When the initial uptake of HfCl4 after the inhibitor trimethylamine (100 Pa; a full layer wherever it stays) on bare W(110) vs. amorphous Si3N4 (4.3 nm⁻² NH2, 4.3 nm⁻² NH) (precursor pressure of 10 Pa) is calculated with transition-state theory on optB88-vdW//r2SCAN+rVV10 (no better than guessing on published processes) (remark: r2SCAN+rVV10 missed its lab check on sticking probabilities; first steps on ideal surfaces, not a film's selectivity; one patch of a glass that a learned potential made; the limits are for a further step that takes 1 s or no time; the slab has a lower form; this approach missed its lab check on selectivity; uptake on Si3N4 may be too high; uptake on W(110) is rough), the lower bound on log10(r_uptake on W(110) / r_uptake on Si3N4) at 150 °C is -7.9, the lower bound on log10(r_uptake on W(110) / r_uptake on Si3N4) at 250 °C is -9.8, the lower bound on log10(r_uptake on W(110) / r_uptake on Si3N4) at 350 °C is -11.1, the maximum log10 ratio of uptake rates, W(110) over Si3N4, at 150 °C (upper bound) is -2.2, the maximum log10 ratio of uptake rates, W(110) over Si3N4, at 250 °C (upper bound) is -2.6 and the maximum log10 ratio of uptake rates, W(110) over Si3N4, at 350 °C (upper bound) is -2.9.